Relaxed structures from a DFT study of IrCl(CO)3 adsorbed on Ir(111) precovered with 21.3 B per nm²

They can include metastable forms and reference structures, such as a clean host or a free molecule. Learned potentials proposed many of the starting structures, and made any amorphous part.

A slab (B22C3ClIr97O3), relaxed in rev-vdW-DF2 with the first 64 atoms held:
126
Lattice="10.9144 0 0 -5.4572 9.4522 0 0 0 30" pbc="T T F"
Ir 1.364 0.788 6
Ir 4.093 0.788 6
Ir 6.822 0.788 6
Ir 9.55 0.788 6
Ir 0 3.151 6
Ir 2.729 3.151 6
Ir 5.457 3.151 6
Ir 8.186 3.151 6
Ir -1.364 5.514 6
Ir 1.364 5.514 6
Ir 4.093 5.514 6
Ir 6.822 5.514 6
Ir -2.729 7.877 6
Ir 0 7.877 6
Ir 2.729 7.877 6
Ir 5.457 7.877 6
Ir 0 0 8.228
Ir 2.729 0 8.228
Ir 5.457 0 8.228
Ir 8.186 0 8.228
Ir -1.364 2.363 8.228
Ir 1.364 2.363 8.228
Ir 4.093 2.363 8.228
Ir 6.822 2.363 8.228
Ir -2.729 4.726 8.228
Ir 0 4.726 8.228
Ir 2.729 4.726 8.228
Ir 5.457 4.726 8.228
Ir -4.093 7.089 8.228
Ir -1.364 7.089 8.228
Ir 1.364 7.089 8.228
Ir 4.093 7.089 8.228
Ir 0 1.575 10.456
Ir 2.729 1.575 10.456
Ir 5.457 1.575 10.456
Ir 8.186 1.575 10.456
Ir -1.364 3.938 10.456
Ir 1.364 3.938 10.456
Ir 4.093 3.938 10.456
Ir 6.822 3.938 10.456
Ir -2.729 6.301 10.456
Ir 0 6.301 10.456
Ir 2.729 6.301 10.456
Ir 5.457 6.301 10.456
Ir -4.093 8.665 10.456
Ir -1.364 8.665 10.456
Ir 1.364 8.665 10.456
Ir 4.093 8.665 10.456
Ir 1.364 0.788 12.684
Ir 4.093 0.788 12.684
Ir 6.822 0.788 12.684
Ir 9.55 0.788 12.684
Ir 0 3.151 12.684
Ir 2.729 3.151 12.684
Ir 5.457 3.151 12.684
Ir 8.186 3.151 12.684
Ir -1.364 5.514 12.684
Ir 1.364 5.514 12.684
Ir 4.093 5.514 12.684
Ir 6.822 5.514 12.684
Ir -2.729 7.877 12.684
Ir 0 7.877 12.684
Ir 2.729 7.877 12.684
Ir 5.457 7.877 12.684
Ir -0.004 4.739 14.846
Ir 5.461 0.005 14.886
Ir -1.344 2.375 14.882
Ir 1.365 2.372 14.884
Ir 4.09 2.374 14.93
Ir 6.816 2.378 14.908
Ir 2.727 4.718 14.931
Ir 5.46 4.748 14.893
Ir 8.175 4.738 14.927
Ir -1.388 7.076 14.894
Ir 1.375 7.101 14.894
Ir 6.824 7.066 14.899
Ir 2.734 9.438 14.926
Ir 5.45 9.441 14.89
Ir -2.723 9.45 14.872
Ir 4.091 7.073 14.984
B 8.096 3.592 16.61
Ir -0.019 6.305 17.041
Ir 0.036 1.519 17.102
Ir 5.463 1.5 17.135
Ir 1.17 3.901 17.143
Ir -1.354 8.619 17.09
Ir -4.045 8.674 17.111
Ir 8.205 1.508 17.198
Ir 4.354 3.874 17.195
Ir 5.498 6.305 17.235
Ir 2.757 1.659 17.296
Ir -2.671 6.136 17.335
Ir 2.805 6.217 17.313
Ir 1.38 8.593 17.264
Ir 4.13 8.612 17.267
Ir -1.313 3.718 18.234
B 2.721 3.388 18.449
Ir 6.821 3.598 18.392
B 2.903 0.014 18.612
B -4.025 7.193 18.553
B 1.28 6.696 18.726
B 9.669 1.793 18.782
B 5.704 0.268 18.919
B 10.563 0.317 18.893
B 6.751 1.607 18.869
B 1.909 4.945 18.913
B 0.229 5.158 18.888
B 8.845 0.26 19.025
B 3.575 4.857 18.98
B 5.187 4.997 18.991
B 1.266 0.175 19.077
B -0.455 6.952 19.177
B -1.04 8.609 19.297
B -1.393 5.59 19.377
B 8.187 4.704 19.458
B 0.75 8.181 19.506
B 1.836 9.439 19.556
B 6.585 5.209 19.905
C -3.768 7.365 20.072
Ir -2.813 9.025 20.74
O 6.774 6.335 20.806
Cl 3.642 1.813 21.121
C 1.194 0.109 21.919
C -1.672 8.145 22.031
O 0.342 0.477 22.585
O -0.993 7.569 22.751

A slab (B22C3ClIr97O3), relaxed in rev-vdW-DF2 with the first 64 atoms held:
126
Lattice="10.9144 0 0 -5.4572 9.4522 0 0 0 30" pbc="T T F"
Ir 1.364 0.788 6
Ir 4.093 0.788 6
Ir 6.822 0.788 6
Ir 9.55 0.788 6
Ir 0 3.151 6
Ir 2.729 3.151 6
Ir 5.457 3.151 6
Ir 8.186 3.151 6
Ir -1.364 5.514 6
Ir 1.364 5.514 6
Ir 4.093 5.514 6
Ir 6.822 5.514 6
Ir -2.729 7.877 6
Ir 0 7.877 6
Ir 2.729 7.877 6
Ir 5.457 7.877 6
Ir 0 0 8.228
Ir 2.729 0 8.228
Ir 5.457 0 8.228
Ir 8.186 0 8.228
Ir -1.364 2.363 8.228
Ir 1.364 2.363 8.228
Ir 4.093 2.363 8.228
Ir 6.822 2.363 8.228
Ir -2.729 4.726 8.228
Ir 0 4.726 8.228
Ir 2.729 4.726 8.228
Ir 5.457 4.726 8.228
Ir -4.093 7.089 8.228
Ir -1.364 7.089 8.228
Ir 1.364 7.089 8.228
Ir 4.093 7.089 8.228
Ir 0 1.575 10.456
Ir 2.729 1.575 10.456
Ir 5.457 1.575 10.456
Ir 8.186 1.575 10.456
Ir -1.364 3.938 10.456
Ir 1.364 3.938 10.456
Ir 4.093 3.938 10.456
Ir 6.822 3.938 10.456
Ir -2.729 6.301 10.456
Ir 0 6.301 10.456
Ir 2.729 6.301 10.456
Ir 5.457 6.301 10.456
Ir -4.093 8.665 10.456
Ir -1.364 8.665 10.456
Ir 1.364 8.665 10.456
Ir 4.093 8.665 10.456
Ir 1.364 0.788 12.684
Ir 4.093 0.788 12.684
Ir 6.822 0.788 12.684
Ir 9.55 0.788 12.684
Ir 0 3.151 12.684
Ir 2.729 3.151 12.684
Ir 5.457 3.151 12.684
Ir 8.186 3.151 12.684
Ir -1.364 5.514 12.684
Ir 1.364 5.514 12.684
Ir 4.093 5.514 12.684
Ir 6.822 5.514 12.684
Ir -2.729 7.877 12.684
Ir 0 7.877 12.684
Ir 2.729 7.877 12.684
Ir 5.457 7.877 12.684
Ir 2.725 0 14.889
Ir 5.466 0.008 14.888
Ir -1.341 2.379 14.879
Ir 1.362 2.366 14.88
Ir 4.09 2.372 14.942
Ir 6.822 2.379 14.9
Ir 0.003 4.746 14.853
Ir 2.722 4.719 14.908
Ir 5.451 4.741 14.886
Ir 8.18 4.727 14.869
Ir -1.361 7.086 14.889
Ir 1.377 7.101 14.914
Ir 6.815 7.067 14.872
Ir 2.738 9.447 14.943
Ir 5.46 9.434 14.923
Ir 4.085 7.082 15.022
B 8.239 3.653 16.604
Ir 0.094 1.489 17.124
Ir 5.468 1.526 17.132
Ir 1.201 3.879 17.091
Ir -2.675 6.178 17.079
Ir -0.029 6.299 17.117
Ir -1.339 8.644 17.069
Ir 8.261 1.589 17.201
Ir 4.186 3.854 17.178
Ir 5.46 6.266 17.203
Ir -4.003 8.579 17.238
Ir 1.408 8.647 17.264
Ir 4.158 8.639 17.338
Ir 2.759 1.573 17.431
Ir 2.791 6.228 17.4
Ir 6.909 3.74 18.325
Ir -1.283 3.851 18.275
B 2.621 3.339 18.497
B -3.962 6.914 18.515
B 1.291 6.878 18.672
B 9.719 1.925 18.795
B 5.121 4.78 18.767
B 5.742 0.398 18.911
B 6.777 1.771 18.864
B 1.786 4.871 18.914
B -2.459 9.396 18.87
B 1.359 0.376 18.967
B 8.899 0.38 19.039
B 10.623 0.43 18.983
B 3.438 4.804 19.094
B 0.193 5.257 19.128
B -2.917 5.549 19.194
B -0.354 7.031 19.3
B -0.975 8.671 19.255
B -1.354 5.64 19.548
B 6.343 5.624 19.485
B 0.77 8.34 19.53
B 7.332 0.138 19.551
Ir 4.678 5.206 21.001
C 4.391 7.07 21.056
Cl 4.993 2.801 21.174
O 4.24 8.179 21.291
C 3.023 4.733 21.976
C 6.097 5.292 22.351
O 2.054 4.475 22.521
O 6.97 5.274 23.086

A slab (B22C3ClIr97O3), relaxed in rev-vdW-DF2 with the first 64 atoms held:
126
Lattice="10.9144 0 0 -5.4572 9.4522 0 0 0 30" pbc="T T F"
Ir 1.364 0.788 6
Ir 4.093 0.788 6
Ir 6.822 0.788 6
Ir 9.55 0.788 6
Ir 0 3.151 6
Ir 2.729 3.151 6
Ir 5.457 3.151 6
Ir 8.186 3.151 6
Ir -1.364 5.514 6
Ir 1.364 5.514 6
Ir 4.093 5.514 6
Ir 6.822 5.514 6
Ir -2.729 7.877 6
Ir 0 7.877 6
Ir 2.729 7.877 6
Ir 5.457 7.877 6
Ir 0 0 8.228
Ir 2.729 0 8.228
Ir 5.457 0 8.228
Ir 8.186 0 8.228
Ir -1.364 2.363 8.228
Ir 1.364 2.363 8.228
Ir 4.093 2.363 8.228
Ir 6.822 2.363 8.228
Ir -2.729 4.726 8.228
Ir 0 4.726 8.228
Ir 2.729 4.726 8.228
Ir 5.457 4.726 8.228
Ir -4.093 7.089 8.228
Ir -1.364 7.089 8.228
Ir 1.364 7.089 8.228
Ir 4.093 7.089 8.228
Ir 0 1.575 10.456
Ir 2.729 1.575 10.456
Ir 5.457 1.575 10.456
Ir 8.186 1.575 10.456
Ir -1.364 3.938 10.456
Ir 1.364 3.938 10.456
Ir 4.093 3.938 10.456
Ir 6.822 3.938 10.456
Ir -2.729 6.301 10.456
Ir 0 6.301 10.456
Ir 2.729 6.301 10.456
Ir 5.457 6.301 10.456
Ir -4.093 8.665 10.456
Ir -1.364 8.665 10.456
Ir 1.364 8.665 10.456
Ir 4.093 8.665 10.456
Ir 1.364 0.788 12.684
Ir 4.093 0.788 12.684
Ir 6.822 0.788 12.684
Ir 9.55 0.788 12.684
Ir 0 3.151 12.684
Ir 2.729 3.151 12.684
Ir 5.457 3.151 12.684
Ir 8.186 3.151 12.684
Ir -1.364 5.514 12.684
Ir 1.364 5.514 12.684
Ir 4.093 5.514 12.684
Ir 6.822 5.514 12.684
Ir -2.729 7.877 12.684
Ir 0 7.877 12.684
Ir 2.729 7.877 12.684
Ir 5.457 7.877 12.684
Ir 2.721 0.005 14.879
Ir 5.463 0.002 14.893
Ir -1.337 2.377 14.889
Ir 1.369 2.381 14.888
Ir 4.091 2.37 14.945
Ir 6.822 2.379 14.908
Ir -2.728 4.732 14.906
Ir 0.006 4.742 14.862
Ir 2.729 4.714 14.927
Ir 5.453 4.742 14.872
Ir -1.378 7.075 14.894
Ir 1.366 7.095 14.914
Ir 4.066 7.094 14.94
Ir 6.812 7.059 14.875
Ir -5.452 9.444 14.912
Ir 2.733 9.444 14.928
B 8.301 3.562 16.579
Ir 0.096 1.496 17.13
Ir 5.486 1.488 17.138
Ir 1.194 3.89 17.146
Ir -0.064 6.284 17.129
Ir 5.455 6.338 17.136
Ir -3.995 8.604 17.148
Ir -1.355 8.624 17.071
Ir 8.267 1.518 17.205
Ir 4.389 3.87 17.181
Ir -2.74 6.213 17.15
Ir 1.403 8.611 17.25
Ir 2.811 6.218 17.28
Ir 4.175 8.62 17.288
Ir 2.792 1.608 17.392
Ir 6.903 3.606 18.335
Ir -1.279 3.749 18.288
B 2.775 3.418 18.41
B 6.746 6.16 18.707
B 1.324 6.786 18.652
B 9.726 1.828 18.814
B -2.443 9.364 18.832
B 1.392 0.326 18.919
B 5.76 0.328 18.936
B 10.656 0.334 18.936
B 6.808 1.665 18.878
B 3.63 4.903 18.939
B 1.966 4.957 18.918
B 5.321 5.073 18.946
B 8.925 0.286 19.042
B 0.316 5.117 19.006
B -2.744 5.328 19.212
B -0.956 8.635 19.248
B -0.349 6.979 19.291
B 7.358 0.04 19.548
B -1.192 5.545 19.549
B 0.797 8.245 19.507
B 6.678 5.029 20.004
Cl 4.217 2.692 21.011
Ir 4.357 5.061 21.107
C 4.366 6.929 21.249
O 4.393 8.064 21.429
C 6.517 4.891 21.527
O 6.992 4.738 22.588
C 3.622 4.859 22.843
O 3.122 4.716 23.866

A slab (B22C3ClIr97O3), relaxed in rev-vdW-DF2 with the first 64 atoms held:
126
Lattice="10.9144 0 0 -5.4572 9.4522 0 0 0 30" pbc="T T F"
Ir 1.364 0.788 6
Ir 4.093 0.788 6
Ir 6.822 0.788 6
Ir 9.55 0.788 6
Ir 0 3.151 6
Ir 2.729 3.151 6
Ir 5.457 3.151 6
Ir 8.186 3.151 6
Ir -1.364 5.514 6
Ir 1.364 5.514 6
Ir 4.093 5.514 6
Ir 6.822 5.514 6
Ir -2.729 7.877 6
Ir 0 7.877 6
Ir 2.729 7.877 6
Ir 5.457 7.877 6
Ir 0 0 8.228
Ir 2.729 0 8.228
Ir 5.457 0 8.228
Ir 8.186 0 8.228
Ir -1.364 2.363 8.228
Ir 1.364 2.363 8.228
Ir 4.093 2.363 8.228
Ir 6.822 2.363 8.228
Ir -2.729 4.726 8.228
Ir 0 4.726 8.228
Ir 2.729 4.726 8.228
Ir 5.457 4.726 8.228
Ir -4.093 7.089 8.228
Ir -1.364 7.089 8.228
Ir 1.364 7.089 8.228
Ir 4.093 7.089 8.228
Ir 0 1.575 10.456
Ir 2.729 1.575 10.456
Ir 5.457 1.575 10.456
Ir 8.186 1.575 10.456
Ir -1.364 3.938 10.456
Ir 1.364 3.938 10.456
Ir 4.093 3.938 10.456
Ir 6.822 3.938 10.456
Ir -2.729 6.301 10.456
Ir 0 6.301 10.456
Ir 2.729 6.301 10.456
Ir 5.457 6.301 10.456
Ir -4.093 8.665 10.456
Ir -1.364 8.665 10.456
Ir 1.364 8.665 10.456
Ir 4.093 8.665 10.456
Ir 1.364 0.788 12.684
Ir 4.093 0.788 12.684
Ir 6.822 0.788 12.684
Ir 9.55 0.788 12.684
Ir 0 3.151 12.684
Ir 2.729 3.151 12.684
Ir 5.457 3.151 12.684
Ir 8.186 3.151 12.684
Ir -1.364 5.514 12.684
Ir 1.364 5.514 12.684
Ir 4.093 5.514 12.684
Ir 6.822 5.514 12.684
Ir -2.729 7.877 12.684
Ir 0 7.877 12.684
Ir 2.729 7.877 12.684
Ir 5.457 7.877 12.684
Ir -0.004 4.741 14.849
Ir 2.753 0.002 14.861
Ir 5.464 0.004 14.892
Ir -1.346 2.376 14.887
Ir 1.352 2.38 14.9
Ir 4.085 2.371 14.931
Ir 6.819 2.374 14.902
Ir 2.724 4.715 14.934
Ir 5.46 4.74 14.893
Ir 8.178 4.733 14.93
Ir 6.824 7.043 14.862
Ir -1.383 7.073 14.89
Ir 1.376 7.1 14.899
Ir 2.743 9.443 14.928
Ir 5.459 9.441 14.895
Ir 4.087 7.084 14.993
B 8.199 3.607 16.622
Ir -4.014 8.63 17.022
Ir 5.483 1.498 17.125
Ir -0.019 6.313 17.059
Ir -1.355 8.62 17.086
Ir 0.107 1.474 17.187
Ir 8.27 1.527 17.198
Ir 1.176 3.904 17.159
Ir 4.314 3.862 17.175
Ir 5.491 6.285 17.184
Ir 1.414 8.607 17.248
Ir 2.806 6.233 17.32
Ir 4.171 8.604 17.344
Ir 2.827 1.598 17.439
Ir -2.686 6.162 17.351
Ir -1.316 3.747 18.292
Ir 6.831 3.613 18.363
B 2.681 3.391 18.489
B -4.095 7.225 18.513
B 1.41 0.537 18.652
B 1.267 6.727 18.727
B 6.812 1.636 18.848
B 9.7 1.824 18.824
B 5.769 0.316 18.894
B 5.175 4.935 18.909
B 1.905 4.978 18.92
B 0.231 5.168 18.896
B 3.031 0.077 19.037
B 8.864 0.287 19.035
B 10.585 0.322 19.043
B 3.563 4.861 18.97
B -0.468 7.03 19.219
B -0.97 8.702 19.238
B -2.768 4.851 19.407
B -1.385 5.662 19.39
B 0.758 8.23 19.511
B 7.322 0.013 19.571
B 6.553 5.237 19.843
C -4.281 7.464 20.023
O 6.454 6.381 20.741
Ir -4.211 9.347 20.692
Cl 1.494 2.33 21.085
C 5.205 9.209 21.89
C -2.798 9 21.977
O 4.274 9.132 22.552
O -1.942 8.799 22.707

A slab (B22C3ClIr97O3), relaxed in rev-vdW-DF2 with the first 64 atoms held:
126
Lattice="10.9144 0 0 -5.4572 9.4522 0 0 0 30" pbc="T T F"
Ir 1.364 0.788 6
Ir 4.093 0.788 6
Ir 6.822 0.788 6
Ir 9.55 0.788 6
Ir 0 3.151 6
Ir 2.729 3.151 6
Ir 5.457 3.151 6
Ir 8.186 3.151 6
Ir -1.364 5.514 6
Ir 1.364 5.514 6
Ir 4.093 5.514 6
Ir 6.822 5.514 6
Ir -2.729 7.877 6
Ir 0 7.877 6
Ir 2.729 7.877 6
Ir 5.457 7.877 6
Ir 0 0 8.228
Ir 2.729 0 8.228
Ir 5.457 0 8.228
Ir 8.186 0 8.228
Ir -1.364 2.363 8.228
Ir 1.364 2.363 8.228
Ir 4.093 2.363 8.228
Ir 6.822 2.363 8.228
Ir -2.729 4.726 8.228
Ir 0 4.726 8.228
Ir 2.729 4.726 8.228
Ir 5.457 4.726 8.228
Ir -4.093 7.089 8.228
Ir -1.364 7.089 8.228
Ir 1.364 7.089 8.228
Ir 4.093 7.089 8.228
Ir 0 1.575 10.456
Ir 2.729 1.575 10.456
Ir 5.457 1.575 10.456
Ir 8.186 1.575 10.456
Ir -1.364 3.938 10.456
Ir 1.364 3.938 10.456
Ir 4.093 3.938 10.456
Ir 6.822 3.938 10.456
Ir -2.729 6.301 10.456
Ir 0 6.301 10.456
Ir 2.729 6.301 10.456
Ir 5.457 6.301 10.456
Ir -4.093 8.665 10.456
Ir -1.364 8.665 10.456
Ir 1.364 8.665 10.456
Ir 4.093 8.665 10.456
Ir 1.364 0.788 12.684
Ir 4.093 0.788 12.684
Ir 6.822 0.788 12.684
Ir 9.55 0.788 12.684
Ir 0 3.151 12.684
Ir 2.729 3.151 12.684
Ir 5.457 3.151 12.684
Ir 8.186 3.151 12.684
Ir -1.364 5.514 12.684
Ir 1.364 5.514 12.684
Ir 4.093 5.514 12.684
Ir 6.822 5.514 12.684
Ir -2.729 7.877 12.684
Ir 0 7.877 12.684
Ir 2.729 7.877 12.684
Ir 5.457 7.877 12.684
Ir 2.719 -0.001 14.908
Ir -1.347 2.371 14.874
Ir 1.354 2.378 14.896
Ir 4.085 2.367 14.944
Ir 6.826 2.373 14.9
Ir 0.002 4.733 14.864
Ir 2.723 4.712 14.928
Ir 5.454 4.74 14.86
Ir 8.19 4.704 14.9
Ir -1.382 7.063 14.89
Ir 1.363 7.093 14.91
Ir 4.077 7.092 14.926
Ir 6.828 7.073 14.906
Ir -5.448 9.449 14.91
Ir 0.004 9.448 14.888
Ir 2.734 9.447 14.92
B 8.239 3.663 16.677
Ir 5.506 1.482 17.134
Ir -2.747 6.145 17.133
Ir -0.054 6.281 17.129
Ir 5.468 6.307 17.085
Ir -1.334 8.612 17.058
Ir 0.145 1.478 17.184
Ir 8.294 1.558 17.168
Ir 1.228 3.911 17.16
Ir 4.433 3.862 17.156
Ir 1.417 8.608 17.241
Ir 4.151 8.595 17.249
Ir 2.818 6.227 17.254
Ir -3.992 8.47 17.346
Ir 2.872 1.63 17.462
Ir -1.28 3.744 18.331
B 2.823 3.487 18.415
Ir 6.878 3.624 18.377
B 1.451 0.694 18.66
B 1.331 6.737 18.686
B 9.718 1.802 18.815
B 6.712 6.506 18.837
B 10.569 0.212 18.899
B 5.777 0.323 18.917
B 6.837 1.659 18.87
B 3.716 4.945 18.908
B 2.018 5 18.918
B -2.426 9.351 18.87
B 8.85 0.31 18.98
B 0.33 5.107 18.975
B 5.331 5.222 18.964
B -2.793 5.393 19.162
B -0.924 8.646 19.222
B -0.356 6.986 19.281
B -1.211 5.564 19.501
B 0.809 8.229 19.499
B 7.339 0.03 19.565
B 6.665 5.132 19.996
Ir -4.308 8.769 20.307
C 5.045 7.777 20.938
O 4.063 7.328 21.315
C 1.101 0.87 21.419
C -2.912 7.873 21.386
Cl 6.57 4.889 21.766
O 1.036 1.811 22.071
O -2.125 7.478 22.113

A slab (B22Ir96), relaxed in rev-vdW-DF2 with the first 64 atoms held:
118
Lattice="10.9144 0 0 -5.4572 9.4522 0 0 0 30" pbc="T T F"
Ir 1.364 0.788 6
Ir 4.093 0.788 6
Ir 6.822 0.788 6
Ir 9.55 0.788 6
Ir 0 3.151 6
Ir 2.729 3.151 6
Ir 5.457 3.151 6
Ir 8.186 3.151 6
Ir -1.364 5.514 6
Ir 1.364 5.514 6
Ir 4.093 5.514 6
Ir 6.822 5.514 6
Ir -2.729 7.877 6
Ir 0 7.877 6
Ir 2.729 7.877 6
Ir 5.457 7.877 6
Ir 0 0 8.228
Ir 2.729 0 8.228
Ir 5.457 0 8.228
Ir 8.186 0 8.228
Ir -1.364 2.363 8.228
Ir 1.364 2.363 8.228
Ir 4.093 2.363 8.228
Ir 6.822 2.363 8.228
Ir -2.729 4.726 8.228
Ir 0 4.726 8.228
Ir 2.729 4.726 8.228
Ir 5.457 4.726 8.228
Ir -4.093 7.089 8.228
Ir -1.364 7.089 8.228
Ir 1.364 7.089 8.228
Ir 4.093 7.089 8.228
Ir 0 1.575 10.456
Ir 2.729 1.575 10.456
Ir 5.457 1.575 10.456
Ir 8.186 1.575 10.456
Ir -1.364 3.938 10.456
Ir 1.364 3.938 10.456
Ir 4.093 3.938 10.456
Ir 6.822 3.938 10.456
Ir -2.729 6.301 10.456
Ir 0 6.301 10.456
Ir 2.729 6.301 10.456
Ir 5.457 6.301 10.456
Ir -4.093 8.665 10.456
Ir -1.364 8.665 10.456
Ir 1.364 8.665 10.456
Ir 4.093 8.665 10.456
Ir 1.364 0.788 12.684
Ir 4.093 0.788 12.684
Ir 6.822 0.788 12.684
Ir 9.55 0.788 12.684
Ir 0 3.151 12.684
Ir 2.729 3.151 12.684
Ir 5.457 3.151 12.684
Ir 8.186 3.151 12.684
Ir -1.364 5.514 12.684
Ir 1.364 5.514 12.684
Ir 4.093 5.514 12.684
Ir 6.822 5.514 12.684
Ir -2.729 7.877 12.684
Ir 0 7.877 12.684
Ir 2.729 7.877 12.684
Ir 5.457 7.877 12.684
Ir -0.002 4.747 14.844
Ir 2.724 0.001 14.885
Ir 5.467 0.008 14.888
Ir -1.344 2.373 14.883
Ir 1.36 2.37 14.882
Ir 4.087 2.373 14.941
Ir 6.824 2.378 14.908
Ir 2.722 4.715 14.933
Ir 5.448 4.743 14.895
Ir 8.177 4.709 14.866
Ir -1.368 7.085 14.88
Ir 1.378 7.102 14.91
Ir 6.812 7.064 14.87
Ir 2.739 9.448 14.94
Ir 5.458 9.432 14.927
Ir 4.083 7.082 15
B 8.156 3.659 16.636
Ir -2.668 6.164 17.049
Ir 0.086 1.489 17.136
Ir 5.479 1.522 17.135
Ir 1.134 3.887 17.099
Ir -0.033 6.305 17.098
Ir -1.34 8.643 17.06
Ir 8.25 1.578 17.228
Ir 4.284 3.857 17.19
Ir 5.468 6.261 17.218
Ir -4.002 8.598 17.208
Ir 2.791 6.212 17.343
Ir 1.405 8.633 17.259
Ir 4.158 8.629 17.313
Ir 2.77 1.591 17.39
Ir -1.323 3.831 18.291
B 2.625 3.37 18.41
Ir 6.851 3.748 18.362
B -3.92 6.962 18.487
B 1.296 6.811 18.678
B 9.709 1.902 18.807
B 5.759 0.385 18.935
B 6.774 1.758 18.879
B 1.807 4.893 18.914
B -2.45 9.416 18.85
B 1.368 0.357 18.969
B 10.634 0.409 18.994
B 3.441 4.789 19.021
B 8.926 0.329 19.067
B 5.023 4.869 19.052
B 0.19 5.233 19.072
B -2.906 5.564 19.174
B -0.963 8.672 19.239
B 6.357 5.666 19.333
B -0.361 7.02 19.281
B 7.352 0.099 19.547
B -1.347 5.636 19.539
B 0.786 8.302 19.499
